Calculated properties

When Ga3AlP2N2 in Pm is calculated with TM, the hole mass (harmonic mean over directions) is 0.457 m_e.
We ran DFT-r2SCAN on Al2B4As3PSb2 in Cm and found that its hole mass (harmonic mean over directions) is 0.251 m_e, its highest zone-centre vibration of the computed cell is 666.3 cm⁻¹ and its energy of mixing from AlB2P2Sb and AlB2As2Sb in the P3m1 structure is -22.15 meV/atom.
We ran DFT-PBEsol on BaCaF2Br2 in P4mm and found that its hole mass (harmonic mean over directions) is 1.068 m_e, its shear modulus (Hill average) is 19.87 GPa, its Young's modulus (Hill average) is 51.61 GPa, its elastic constant C11 is 76.52 GPa and its elastic constant C12 is 28.99 GPa.
When FeRuGa6 in Pmn21 is calculated with DFT-PBEsol (remark: doubtful: the gap is so narrow that the bands may be inverted), the hole mass (harmonic mean over directions) is 0.780 m_e.
When B6P in R-3m (at 5 GPa) is calculated with DFT (LDA), the hole mass (harmonic mean over directions) is 0.758 m_e.
We ran mBJ on Ag2Ga2SeSTe2 in P1 and found that its hole mass (harmonic mean over directions) is 0.401 m_e.
When CsRbAuCl in F-43m is calculated with OFR2, the hole mass (harmonic mean over directions) is 1.669 m_e.
We ran TASK on LiCd2GaO4 in I-42m and found that its hole mass (harmonic mean over directions) is 0.950 m_e.